{"compound": "Pb5SnS2Te4", "space_group": "#6", "system": "ε_biax = -3.6% in the (100) plane, all other strains zero", "method": "DFT (PBEsol)", "energy difference ΔE with respect to the unstrained lattice [meV/atom]": 30.92, "mean in-plane stress σ_∥ (positive = tensile) [GPa]": -4.921}
{"compound": "Tl2MgSiS4", "space_group": "#121", "method": "DFT (PBEsol)", "B_0 [GPa]": 35}
{"compound": "ZrTi2CuN", "space_group": "#123", "method": "PET-OMAD-S (machine-learned potential)", "arithmetic mean of the Voigt and Reuss shear moduli [GPa]": 76.15, "isotropic Young's modulus in the Voigt–Reuss–Hill (VRH) scheme [GPa]": 196.9, "second-order elastic constant C11 [GPa]": 294.7, "second-order elastic constant C12 [GPa]": 110.3, "second-order elastic constant C13 [GPa]": 75.09, "second-order elastic constant C33 [GPa]": 314.0}
{"compound": "LaPbSbO6", "space_group": "#149", "system": "under biaxial strain of -1% in the (11-20) plane", "method": "r2SCAN meta-GGA", "ε_s": 15.0}